Simulation summary

formula & space group & functional & states at the Fermi level [per eV per atom] \\
\hline
La2CoSn2 & C2/m & r²SCAN & 0.32 \\
Ta4Ir & I4/m & r²SCAN & 0.55 \\
TaNb2Ir & P42/mmc & r²SCAN & 0.46 \\
Ca1 In6 Ir1 & P4/mmm & r²SCAN & 0.36 \\
Ni3 Pd3 Sn2 & Pmmm & r²SCAN & 0.39 \\
Mn2 Pu1 Se6 Tl3 & C2/m & r2SCAN+rVV10 & 0.33 \\
Al3 Ca3 Ge2 Mg1 & P-62m & r²SCAN & 0.28 \\
Ga1 Nb1 Rh1 & P-62m & r²SCAN & 0.51 \\